Compound, Symmetry, Functional, Result
K6BaO4, P63mc, r2SCAN + SOC, valence spin splitting 0.00 meV; conduction spin splitting 0.00 meV
Cs3H2I, P-3m1, r2SCAN+rVV10, volume 38.7 Å³/atom
rhombohedral BiNi2InO6, R3, r2SCAN+U, electron density of states mass 0.26 m_e; effective density of conduction states at 300 K 3.3e+18 per cm³; distance to the next conduction band of its spin 3.57 eV; distance to the conduction bottom of the other spin 0.02 eV; hole mass 5.0 m_e; hole density of states mass 11 m_e
monoclinic KSnAsTe3, P2_1/m, r2SCAN+rVV10, volume 34.0 Å³/atom